Calculated properties

Crystal, Space group, System, Functional, Lowest zone-center optical phonon frequency (negative if imaginary) [cm⁻¹]
MgScZr, P3m1, -, HSE12, 101.5
Hf2IrSi2, Immm, -, DFT-HSE06, 117.0
PbAl2S4, I422, -, HISS, -33.33
Ni3In, P63/mmc, +3% biaxial strain in the (11-20) plane, DFT-r2SCAN, 79.66